Task: estimate the r2SCAN+U result for Mn<sub>4</sub>O<sub>5</sub>V (space group C2/m).
Answer: enthalpy of formation -2.0 eV/atom

Task: estimate the r²SCAN result for In<sub>4</sub>IrSr (space group Fmmm) (spin polarization neglected).
Answer: enthalpy of formation -0.3 eV/atom

Q: What does r²SCAN give for B<sub>5</sub>ReRu<sub>4</sub> (space group Amm2)?
A: The enthalpy of formation is -0.3 eV/atom.

Q: What does HSE give for BaCu2O2 (space group I41/amd)?
A: The enthalpy of formation is -1.4 eV/atom.

Task: estimate the r2SCAN+rVV10 result for Cu<sub>5</sub>S<sub>4</sub>Sb (space group Cmc2<sub>1</sub>).
Answer: enthalpy of formation -0.2 eV/atom

Task: estimate the r²SCAN result for BaBi<sub>2</sub>Cd<sub>2</sub> (space group Pnma).
Answer: enthalpy of formation -0.5 eV/atom

Task: estimate the r2SCAN+rVV10 result for AgGaSe<sub>4</sub>Sn (space group I-4).
Answer: enthalpy of formation -0.5 eV/atom

Q: What does r²SCAN give for Cs2AuSn (space group P-42m)?
A: The enthalpy of formation is -0.3 eV/atom.

Task: estimate the r²SCAN result for Mn<sub>2</sub>O<sub>6</sub>RaRe (space group P1).
Answer: enthalpy of formation -2.1 eV/atom

Task: estimate the r2SCAN+rVV10 result for BiS<sub>3</sub>Tl<sub>3</sub> (space group R3m).
Answer: enthalpy of formation -0.4 eV/atom

Q: What does r2SCAN+rVV10 give for NiCoFe2Se8 (space group P21/c)?
A: The enthalpy of formation is -0.3 eV/atom.

Task: estimate the r²SCAN result for Cu3GaHfSe4 (space group P-43m).
Answer: enthalpy of formation -0.5 eV/atom

Q: What does r²SCAN give for CsNaZrSe3 (space group Cmcm)?
A: The enthalpy of formation is -1.4 eV/atom.

Q: What does r2SCAN+rVV10 give for CsK2Au3Bi2 (space group P63/mmc)?
A: The enthalpy of formation is -0.4 eV/atom.

Task: estimate the r2SCAN+rVV10 result for Eu<sub>2</sub>GaLiSn<sub>2</sub> (space group P3m1).
Answer: enthalpy of formation -0.7 eV/atom

Q: What does GGA-PBE give for Br<sub>3</sub>Fe (space group R-3)?
A: The enthalpy of formation is -0.4 eV/atom.
In the lab, it shows a formation enthalpy of -268.2 kJ/mol (298 K).